{"compound": "Hf11N12", "space_group": "#2", "system": "(001) surface plane", "method": "RPA, on RPBE's structures", "E_ads^RPA(CO) [eV]": -0.47}
{"compound": "Ru2Pt", "space_group": "R-3m", "system": "(0001) surface, sites: 2", "method": "RPA, on RPBE's structures", "E_ads^RPA(CO) [eV]": -0.94}
{"compound": "Ta4NbSi3", "space_group": "#140", "system": "(110) surface plane, sites: 2", "method": "RPA, on RPBE's structures", "E_ads^RPA(CO) [eV]": -2.61}
{"compound": "MoRu4Ga3", "space_group": "#139", "system": "(001) surface plane, sites: 2", "method": "RPA, on RPBE's structures", "E_ads^RPA(CO) [eV]": -0.96}
{"compound": "La4Pt3Ga", "space_group": "Pmm2", "system": "(001) surface", "method": "RPA, on RPBE's structures", "E_ads^RPA(CO) [eV]": -0.83}
{"compound": "TiTaAl6", "space_group": "#123", "system": "(112) surface plane", "method": "RPA, on RPBE's structures", "E_ads^RPA(CO) [eV]": -1.60}
{"compound": "zinc-blende GaAs", "space_group": "#216", "system": "(110) surface plane, sites: 1", "method": "RPA, on RPBE's structures", "E_ads^RPA(CO) [eV]": -0.13}
{"compound": "NaAg5In7", "space_group": "#44", "system": "(011) surface plane", "method": "RPA, on RPBE's structures", "remark": "relaxed again to a volume 10% larger than its try's", "E_ads^RPA(CO) [eV]": 0.00}
{"compound": "CaNi3AgB", "space_group": "P6/mmm", "system": "(0001) surface", "method": "RPA, on RPBE's structures", "remark": "relaxed again to a volume 8% larger than its try's", "E_ads^RPA(CO) [eV]": -1.44}
{"compound": "MoRu7", "space_group": "P-6m2", "system": "(0001) surface", "method": "RPA, on RPBE's structures", "E_ads^RPA(CO) [eV]": -1.62}
{"compound": "Sc2NbB6", "space_group": "#191", "system": "(11-21) surface plane", "method": "RPA, on RPBE's structures", "E_ads^RPA(CO) [eV]": -1.59}
{"compound": "Mo2N", "space_group": "I41/amd", "system": "(001) surface", "method": "RPA, on RPBE's structures", "E_ads^RPA(CO) [eV]": -1.11}
{"compound": "V4CrRu", "space_group": "#65", "system": "(010) surface plane", "method": "RPA, on RPBE's structures", "E_ads^RPA(CO) [eV]": -3.62}
{"compound": "La2NiPt", "space_group": "#38", "system": "(001) surface plane", "method": "RPA, on RPBE's structures", "E_ads^RPA(CO) [eV]": -1.57}
{"compound": "YPt2Al2", "space_group": "#139", "system": "(112) surface plane", "method": "RPA, on RPBE's structures", "E_ads^RPA(CO) [eV]": -0.56}
{"compound": "LaTi2Ir2", "space_group": "#139", "system": "(112) surface plane", "method": "RPA, on RPBE's structures", "E_ads^RPA(CO) [eV]": -1.98}